Computed values

compound & symmetry & case & functional & remark & result \\
\hline
zircon-type HfSiO$_{4}$ & - & Cu incorporated on the Hf sublattice, charge -1, spin 1, about C2v symmetry, nucleus: Si with 4 O at 1.61 to 1.63 Å, 2.67 Å from the atom with the most spin & DFT-HSE06 & the isotropic part lacks core polarization & eigenvalue of A(²⁹Si) closest to zero 9.90 MHz; ²⁹Si principal hyperfine coupling constant (intermediate in magnitude) 9.97 MHz; ²⁹Si principal hyperfine coupling constant of largest magnitude 11.9 MHz \\
α-quartz SiO$_{2}$(0001), geminal silanol density 9.7 nm⁻² & - & band of the Si-O stretch of OH bonded to Si (the lower in wavenumber of 2 such; one mode per cell), 1.4 nm² cell & rev-vdW-DF2 & such values missed their lab check in r2SCAN+rVV10; less sure, as it couples to atoms that were held & ω$_{harm}$ 873 cm^-1 \\
bond-breaking step SiBrN(CH$_{3}$)$_{2}$* → N(CH$_{3}$)$_{2}$* + SiBr* on the Mo/Si-terminated (110) slab of tetragonal MoSi$_{2}$ & - & - & r²SCAN+rVV10//rev-vdW-DF2 & not checked against measurements & energy of reaction with all species adsorbed separately 0.53 eV \\
Pt(111)/w-AlN(0001)/Pt(111) capacitor in short circuit & - & 8 cation planes thick, fcc Pt strained to fit the film, abrupt single-domain model, with 1/3 N removed and 1/3 O added for each outermost cation at its top interface, polarized away from the top interface & TASK on r²SCAN+rVV10 geometries & not checked against measurements; an electrode reconstructed; an electrode reconstructed in the reference capacitor & ΔΦ$_{Bn}$ (top interface, vs. stoichiometric interface) -0.09 eV \\
amorphous In-Ga-Zn-O (In:Ga:Zn = 1:1:4) & - & O atom (bonded to 3 In; 3.98 Å from the defect) at interstitial H (charge -1; as H on metal; nearest metals Zn at 1.6 Å, Zn at 1.7 Å, In at 2.9 Å, In at 2.9 Å and Zn at 3.0 Å) & LAK on r²SCAN geometries & such values missed their lab check; a learned potential made the glass; usually not the lowest form at this charge & NQCC C_Q for ¹⁷O 3.64 MHz \\
amorphous In-Ga oxide (In:Ga = 1:1) & - & O atom (bonded to 2 In and 1 Ga; 2.98 Å from the defect) at an O vacancy (charge +2; the missing O was bonded to 1 In and 2 Ga; nearest metals Ga at 2.1 Å, In at 2.3 Å, Ga at 2.4 Å, Ga at 3.0 Å and In at 3.5 Å) & DFT-r2SCAN & not checked against measurements; a learned potential made the glass; without the cell's charged background, about 0.2 eV higher per unit of positive charge; with the core hole its sign may differ & initial-state chemical shift of the O 1s binding energy from its mean in the defect-free film 0.15 eV; initial-state O 1s core-level binding energy shift relative to the same atom in the defect-free structure 0.21 eV \\
gaseous Ge(OEt) & - & name: ethoxogermanium & binary-encounter-Bethe (BEB) theory on G0W0 levels//ωB97X-D3(BJ) & not checked against measurements & total electron impact ionisation cross-section at 8 eV 0.281 Å²; total electron impact ionisation cross-section at 10 eV 0.763 Å²; total electron impact ionisation cross-section at 12 eV 1.35 Å²; total electron impact ionisation cross-section at 15 eV 2.62 Å²; total electron impact ionisation cross-section at 20 eV 5.12 Å²; total electron impact ionisation cross-section at 30 eV 8.57 Å² \\
W(110)/w-Zn$_{0.67}$Mg$_{0.33}$O(0001)/W(110) capacitor in short circuit & - & 8 cation planes thick, ordered alloy with zigzag chains of the rarer cation, bcc W strained to fit the film, single domain & LDA on r²SCAN+rVV10 geometries & the same calculation in HSE06 missed its lab check; the electrode is strained by up to 5.7%; an interface reacted; carriers spilled into the film in r2SCAN+rVV10, so barriers and fields reflect a pinned band edge, not the interface & electron barrier height for polarization directed away from the interface -0.74 eV; electron Schottky barrier height with polarization pointing toward the interface -0.15 eV; hole Schottky barrier height with polarization pointing away from the interface 2.40 eV; hole SBH at the interface on the head side of the polarization vector 1.81 eV \\
amorphous InGaZnO4 & - & O atom (bonded to 1 In, 1 Ga and 2 Zn; 2.96 Å from the defect) at an O vacancy (charge +2; the missing O was bonded to 1 In, 1 Ga and 2 Zn; nearest metals Zn at 1.9 Å, Ga at 2.0 Å, Zn at 2.4 Å, In at 2.5 Å and Ga at 3.2 Å) & LAK on r²SCAN geometries & such values missed their lab check; a learned potential made the glass & NQCC C_Q for ¹⁷O 2.56 MHz \\
Si–N bond cleavage by aqueous OH⁻ in the silicon nitride cluster model Si(NH$_{2}$)$_{3}$-NH$_{2}$ & - & 4 further explicit waters, etchant at 1 mol/L, associative path & r²SCAN-D4/SMD//B3LYP-D4 & this method missed its lab check; ωB97M-V's Si-N barriers are far below those from measured etch rates & activation free energy at 25 °C (largest rise from the reactants or any earlier minimum) 56.8 kJ/mol; log₁₀(k$_{TST}$/s⁻¹) per bond (25 °C, [etchant] = 1 M) 2.8 \\
gas-phase reaction SiHCl$_{3}$ + PH$_{3}$ → PH$_{2}$SiCl$_{3}$ + H$_{2}$ & - & - & PW6B95-D3(BJ)//ωB97X-D3(BJ) & - & reaction enthalpy ΔH$_{r}$ (298 K) -12.9 kJ/mol \\
bixbyite In2O3 & Ia-3 & Mo on In's site next to a vacancy of In, charge +1, spin 1/2, on the In site with 6 O at a mean 2.18 Å and the In site with 6 O at a mean 2.19 Å, about C1 symmetry, nucleus: In with 6 O at 2.07 to 2.30 Å, 2.3 Å from the atom with the most spin & DD-PBE0 on HSE06 geometries & this charge is never the stable one & ¹¹⁵In nuclear quadrupole coupling constant 106 MHz; Voronoi spin population of the atom -0.006 electrons \\
zinc-blende GaP & F-43m & Ga on P's site, charge -1, spin 1/2, about Cs symmetry, nucleus: Ga with 4 Ga at 2.35 to 2.52 Å, part of the defect and with the most spin & DD-PBE0 on HSE06 geometries & - & Voronoi spin population of the atom 0.248 electrons \\
P63mc InN containing 2.0×10²¹ cm⁻³ of S_N substitutional defects (6.25% of N sites) & - & periodic array of neutral dopants, at the undoped r2SCAN lattice, no spin-orbit coupling & HSE06 on r²SCAN geometries & not checked against measurements & electron–dopant scattering potential (rms matrix element × cell volume) for states 0.55 Å⁻¹ apart and 1.44 eV from the band edge 39 eV Å³ \\
Zr & P6$_{3}$/mmc & dissolved K & optB86b-vdW on r²SCAN geometries & the same calculation in r2SCAN missed its lab check on differences between solutes & activation energy for vacancy-mediated diffusion at equilibrium, referenced to the most stable site 2.52 eV \\
reaction Ru(C6H6)(chd)* → Ru(cyclo[CH2CHCHCHCHCH])(C6H6)* + H* on Al-terminated RuAl(100) precovered with 6.2 CH3 per nm² & - & 1.61 nm² cell, chd: 1,3-cyclohexadiene & harmonic transition-state theory on rev-vdW-DF2 & this method missed its lab check on clean surfaces' barriers; any barrier to entering the layer is left out; may be too fast, as any rise to the separated fragments isn't counted & decadic logarithm of the reactive sticking coefficient at 300 °C in the absence of blocking by the layer -5.5 \\
a-Ga-Zn-O (cation ratio Ga:Zn = 1:1) & - & O atom (bonded to 2 Ga and 1 Zn at 1.86 to 1.87 Å), defect-free, quenched sample 6 & HSE06 on r²SCAN geometries & such values missed their lab check; a learned potential made the glass & NQCC C_Q for ¹⁷O 5.42 MHz \\
bare Ru(0001) & - & band of the skeletal bend at C bonded to O and Ru (mixed with the skeletal bend at Ru bonded to C and 9 Ru; 2 modes per cell) at the reacting site after the step CoCp(CO)2 → Co(C5H5)(CO)* + CO*, 1.0 nm² cell & DFT-PBEsol & not checked against measurements; the product may have lower forms & per-cell infrared absorption intensity for light polarized normal to the surface 0.0 km/mol \\
the first transition state in the aqueous cleavage of the Si-Sb bond of SiH2(OH)-SbH2 (a cluster model of antimony-doped silicon) by HF2⁻ with NH4⁺ & - & 3 further explicit waters, etchant at 1 mol/L, its parts already together, associative path; at this point: Si-F forms & B3LYP-D4/C-PCM & - & distance between the central Si and the leaving Sb 2.595 Å; absolute value of the imaginary frequency 54 cm^-1; forming Si–F bond distance 2.388 Å; forming bond–leaving group bond angle 80 deg \\
A-La$_{2}$O$_{3}$ & - & Co incorporated on the La sublattice, charge +3, spin 5/2, about Cs symmetry, nucleus: La with 6 O at 2.33 to 2.63 Å, 3.56 Å from the atom with the most spin & DD-PBE0 on HSE06 geometries & hardly checked against measurements for such a metal; a lower, rearranged state exists; the isotropic part lacks core polarization & A$_{iso}$(¹³⁹La) 2.63 MHz; b(¹³⁹La) (A∥ = a$_{iso}$ + 2b) 1.43 MHz \\
aqueous Si-Ge scission with HF$_{2}$⁻ as the etching species (SiF$_{3}$-Ge(SiH$_{3}$)$_{3}$ cluster for SiGe) & - & 3 further explicit waters, etchant at 1 mol/L, associative path & LC-ωPBE-D3(BJ)/SMD//B3LYP-D4 & this method missed its lab check; the vibrations don't confirm a saddle & Gibbs free energy of the first transition state (Si-F bond formation) relative to the separated reactants at 25 °C 28.2 kJ/mol \\
GaN & - & Os incorporated on the Ga sublattice, charge +3, spin 1, about C3v symmetry, nucleus: Os with 4 N at 1.86 to 1.88 Å, part of the defect and with the most spin & DFT-HSE06 & transition-metal guests' couplings missed their lab check; much of the isotropic part may be the PAW potential's error; the PAW potential made test molecules' isotropic parts too large; the orbital term is left out, and may be large; the isotropic part lacks core polarization; in a test radical the isotropic part was over 25% off the all-electron value & isotropic part of the ¹⁸⁹Os hyperfine tensor -230 MHz \\
p(2×2)-O/Ir(111) (0.25 ML, fcc hollow) & - & O atom (bonded to C and Ti, and to Ir of the surface; one of 3 alike) of intact adsorbed Ti(OMe)4, coverage 0.98 per nm² & RPBE ΔSCF on r²SCAN+rVV10 geometries & its lab check passed, but had no case like this; a bond of the surface opens & binding energy of the O 1s photoemission line (zero at the Fermi level, calibrated using one measured line) 530.83 eV \\
polar orthorhombic (Pca21) HfO2 with Y on 12.5% of the cation sites and compensating vacancies on 3.12% of the O sites, with the dopants filling adjacent cation planes in turn, normal to the polar phase's b axis & - & stress-free, Hf28Y4O62 cell, uniform polarization reversal with oxygen crossing the cation planes, through Pbcm & HSE06 on r²SCAN+rVV10 geometries & not checked against measurements & transition-state energy for polarization switching, relative to the initial polar state 188.9 meV per formula unit \\